At the DD-r²SCANH level, ordered AgAlS0.5Se1.5 (C2) shows a computed Eg of 2.97 eV. At the r²SCAN level, Li2SnPbSe3 (Cm) shows a direction-averaged hole mass mh (harmonic mean) of 0.560 mₑ, a highest phonon frequency at q = 0 for the cell used in the calculation of 378.8 cm-1 and a mixing enthalpy with respect to C2/m Li2Sn2Se3 and C2/m Li2Pb2Se3 of -0.982 meV/atom. At the r²SCAN level, Zr2TiSiO8 (C222) shows a ΔHf of -3.28 eV per atom. At the HSE06 level, VPd5Zn (P4/mmm) shows a lowest optical-branch frequency at the BZ center (negative for an imaginary mode) of 89.17 cm-1. According to revTPSS, W3N (P6322) (remark: doubtful: it includes the strain energy of another functional's geometry) has a ΔHf of -0.02 eV per atom. According to r²SCAN, La2CdCu (P4/mmm) has an atomic volume of 27.1 Å3/atom. According to HSE06, LaPt2Ge2 (I4/mmm) (remark: without LO-TO splitting) has an ω_max(Γ) of 230 cm-1. At the PET-OMAD-S+D3(BJ) (machine-learned potential) level, ordered In0.2Al0.8As0.4Sb0.6 (Cm) shows a ΔHf of -0.12 eV per atom.